RPBE predicts that Re diffusion along the symmetrical [1-10] tilt boundary (Σ = 3, (112) boundary plane) in body-centred cubic Mo (remark: the same calculation in r2SCAN missed its lab check) has an E_seg relative to the most stable bulk Mo site (negative = bound) of -0.15 eV.